DFT results

## MoW₃S₂Se₆ [P3m1, No. 156], I_S (next to 3 Mo), 1 in 6
PBE+D3(BJ) results
remark: doubtful
net magnetic moment of the simulation cell (spin only): 0.254 μ_B
maximum atom-resolved spin moment: 0.064 μ_B

## perovskite KMgF3 [Pm-3m], Bi substituting for Mg, 25% Bi
PBE results
net magnetic moment of the simulation cell (spin only): 1 μ_B
maximum atom-resolved spin moment: 0.291 μ_B